When the recoil ejection of AlF3 from the surface of fluorinated α-Al2O3(0001) (15.3 bridging F nm⁻²) (6.572 eV recoil along the outward surface normal applied to AlF3 as a unit, bridging ligands included, 3 Al-O and 3 F-Al surface bonds, Al 0.84 Å beneath the topmost atom, 1.37 nm² supercell, T = 0 K, single MD trajectory) is calculated with r2SCAN molecular dynamics (remark: may be off, as the trajectory didn't conserve energy well), the magnetisation integrated within the AlF3 group's atomic spheres at t = 15.09 fs is 0.00 μB, the magnetisation integrated within the AlF3 group's atomic spheres at t = 37.54 fs is 0.00 μB, the magnetisation integrated within the AlF3 group's atomic spheres at t = 79.54 fs is 0.00 μB, the magnetisation integrated within the AlF3 group's atomic spheres at t = 145.54 fs is 0.00 μB and the magnetisation integrated within the AlF3 group's atomic spheres at t = 223.53 fs is 0.00 μB.